At the HSE06 on r2SCAN geometries level, a Ga atom (bonded to 4 O at 1.82 to 1.87 Å) in InGaZnO4 in the amorphous phase (no defects, quench #8) (remark: such values missed their lab check; a learned potential made the glass) shows a nuclear quadrupole coupling constant C_Q of ⁷¹Ga of 13.7 MHz.
According to ωB97M-V//ωB97X-D3(BJ), the gas-phase dissociation Co(C2Me2)(CO)(NO)⁺ → Co(C2Me2)(CO)⁺ + NO (C2Me2: 2-butyne) (remark: not checked against measurements; spin-contaminated) has a fragmentation energy at 0 K of 0.87 eV.
According to r2SCAN+rVV10, the reaction RuO4 → RuO3* + O* at a full inhibitor layer of pyridine (bound by pyridine → C5H4N* + ½ H2; 4.5 per nm²), less one molecule per cell, on bare TiN(100) (1.78 nm² cell) (remark: its electronic state is in doubt) has a transition-state Bader charge of the reacting Ru atom of 1.15 e and a transition-state Bader charge of the reacting O atom of -1.05 e.
At the DFT (LDA) level, Ge-doped rocksalt AlN with Ge on 12.5% of cation sites and charge-compensating cation vacancies on 4.17% (zero stress, one Al40Ge6N48 special quasirandom structure (SQS)) (remark: not checked against measurements) shows a unit-cell parameter a of 4.029 Å.
According to harmonic transition-state theory on rev-vdW-DF2, the reaction TiCl4* → TiCl3* + Cl* on Si/Ti-terminated C54-TiSi2(131) (axes a < b < c) (remark: this method missed its lab check on barriers; the saddle has no imaginary mode on a rigid slab; it probably has a faster way to split) has a log10 of the forward rate constant in s⁻¹ at 200 °C of 11.3, a log10 of the forward rate constant in s⁻¹ at 300 °C of 11.6, a log10 of the forward rate constant in s⁻¹ at 400 °C of 11.7, a common logarithm of the rate constant of the back reaction in s⁻¹ per site, at 300 °C and unit coverages of 1.8 and a common logarithm of the reaction probability per molecule striking the surface from the gas at 300 °C of 0.0.
At the DFT-r2SCAN level, the Ta-N pair (Ta_Mo–N_S) in molybdenite (MoS2) (P63/mmc, No. 194) (2H polytype, at the measured lattice, charge 0, Cs symmetry, local vibrational mode: the 2nd highest of 4) shows an ω_harm of 607 cm⁻¹ and a harmonic wavenumber after ¹⁴N → ¹⁵N isotopic substitution at the defect N atom of 589 cm⁻¹.
According to transition-state theory on rev-vdW-DF2//r2SCAN+rVV10 (no better than guessing on published processes), the initial uptake of (2,4-dimethylpentadienyl)(ethylcyclopentadienyl)ruthenium after the inhibitor butanal (100 Pa; a full layer wherever it stays) on bare Ru(0001) vs. methylated amorphous SiO2 standing in for SiOCH, σ(Si-CH3) = 2.8 nm⁻², σ(OH) = 1.4 nm⁻² (under 10 Pa of precursor) (remark: this method missed its lab check on sticking probabilities; first steps on ideal surfaces, not a film's selectivity; one patch of a glass that a learned potential made; the limits are for a further step that takes 1 s or no time; the slab may have a lower form; this approach missed its lab check on selectivity; uptake on Ru(0001) may be too high; uptake on SiOCH may be too low) has a lower estimate of log10 of the relative uptake rate, Ru(0001) vs. SiOCH, at T = 150 °C of -1.5 and an upper bound of log_10(r_Ru(0001)/r_SiOCH), r = uptake rate, at 150 °C of 0.0.
According to transition-state theory on ωB97M-V//r2SCAN+rVV10, the reaction SiH3* → SiH2* + H* (decomposition of an adsorbed fragment; the group's H moves to a surface C atom that is bonded to its site) at two bonded surface atoms (Si-SiH3 and bare C) on 4H-SiC (11-20) surface with the remaining sites H-covered (cell cross-section 1.07 nm² parallel to the surface) (remark: r2SCAN+rVV10 missed its lab check on barriers) has a decadic logarithm of the kinetic constant for passing over the barrier, k in s⁻¹, at 1100 °C of 8.4, a decadic logarithm of the kinetic constant for passing over the barrier, k in s⁻¹, at 1350 °C of 9.1 and a decadic logarithm of the kinetic constant for passing over the barrier, k in s⁻¹, at 1600 °C of 9.7.
According to binary-encounter-Bethe (BEB) theory on Hartree-Fock orbitals with an ωB97M-V threshold, gaseous 1-C6H12 (name: 1-hexene) (remark: not checked against measurements) has an electron-impact total ionization cross section (TICS) at 70 eV of 15.3 Å², an electron-impact total ionization cross section (TICS) at 100 eV of 15.0 Å², an electron-impact total ionization cross section (TICS) at 200 eV of 11.8 Å², an electron-impact total ionization cross section (TICS) at 500 eV of 6.91 Å² and an electron-impact total ionization cross section (TICS) at 1000 eV of 4.18 Å².
At the r2SCAN+rVV10 level, Y-doped wurtzite GaN with Y on 8.33% of cation sites ((0001) film, +1% biaxial strain, Ga44Y4N48 SQS cell, homogeneous polarization switching via the h-BN-like structure) shows a VTS per cation of 22.98 Å³, an axial ratio c/a of the saddle-point configuration of 1.526 and a computed Eg (at the transition state) of 2.09 eV.
According to optB86b-vdW, a 5-layer stack of WS2 in AbA BaB CbC BcB CbC stacking (atomic planes listed from the bottom, A/B/C for anions and a/b/c for cations) (remark: not checked against measurements) has an interlayer spacing between layers 1 and 2 from the bottom (nearest atomic planes) of 3.076 Å, an interlayer spacing between layers 2 and 3 from the bottom (nearest atomic planes) of 3.067 Å, an interlayer spacing between layers 3 and 4 from the bottom (nearest atomic planes) of 3.076 Å and an interlayer spacing between layers 4 and 5 from the bottom (nearest atomic planes) of 3.076 Å.
According to PBEsol on HSE06 geometries, the vacancy-Al pair (v_Ga–Al_Ga) in wurtzite GaN (charge -2, spin 1/2, about C1 symmetry, nucleus: Ga with 4 N at 1.92 to 1.96 Å, 1.92 Å from the atom with the most spin) has a nuclear quadrupole coupling constant (NQCC) of gallium-69 of 13.5 MHz and a spin-up minus spin-down electron count in the atom's Voronoi cell of -0.002 electrons.
At the transition-state theory on optB88-vdW//r2SCAN+rVV10 (no better than guessing on published processes) level, the initial uptake of tetrakis(dimethylamido)hafnium after the inhibitor aniline (100 Pa; a layer with a one-molecule gap in each cell wherever it stays) on bare W(110) vs. hydroxylated monoclinic ZrO2(-111) (4.5 bridging OH nm⁻²) (under 10 Pa of precursor) (remark: r2SCAN+rVV10 missed its lab check on sticking probabilities; first steps on ideal surfaces, not a film's selectivity; this approach missed its lab check on selectivity; uptake on W(110) may be too high) shows a log10(R_W(110)/R_ZrO2) for uptake at 150 °C of 0.0.
At the transition-state theory on HSE06-D3(BJ)//r2SCAN+rVV10 level, the etch step HF(g) → F (on 1 Ti) + H (on 1 O) (HF splitting its H-F bond, starting over Ti and O) on hydroxylated anatase TiO2(001) surface with 4.7 terminal OH per square nanometre (simulation cell with a 1.28 nm² cross-section parallel to the surface) (remark: not checked against measurements) shows a base-10 logarithm of the forward rate per unoccupied site in s⁻¹, from the gas at 1 Torr, 250 °C of 4.6, a base-10 logarithm of the forward rate per unoccupied site in s⁻¹, from the gas at 1 Torr, 600 °C of 4.0, a lg(k/s⁻¹) at 25 °C, reactant already adsorbed of 10.4, a lg(k/s⁻¹) at 250 °C, reactant already adsorbed of 11.1 and a lg(k/s⁻¹) at 600 °C, reactant already adsorbed of 11.5.
According to LAK on r2SCAN geometries, an O atom (neighbours Ga at 1.88 Å (which has 4 O), Zn at 2.07 Å (4 O), In at 2.25 Å (6 O), In at 2.37 Å (5 O); 2.31 Å from the defect) at an O vacancy (charge +2; the missing O was bonded to 2 In and 1 Zn; nearest metals In at 2.1 Å, In at 2.4 Å, Zn at 2.7 Å, Ga at 3.1 Å and Zn at 3.4 Å) in In-Ga-Zn oxide (amorphous, 2:1:2 metal atomic ratio) (remark: such values missed their lab check; a learned potential made the glass) has a ¹⁷O quadrupole coupling constant (C_Q) of 2.98 MHz and a quadrupole asymmetry parameter η of 0.31.
According to r2SCAN+rVV10, the reaction Ga-O + H2O → Ga-OH + H-O of one molecule with one Ga-O bond in Ga2O3 glass (at one 1.79 Å bond picked for a low product, with the attacked Ga bonded to 4 O, and the leaving O to 2 Ga at an angle of 103° to the bond, at the transition state) (remark: a learned potential made the glass; other bonds change too; the attacked bond doesn't fully break) has a net charge on the attacked Ga by Bader partitioning of 1.99 e, a Bader charge on the leaving O atom of -1.26 e, a Bader charge on the O atom of the molecule of -1.27 e and a transferred-H Bader charge of 0.61 e.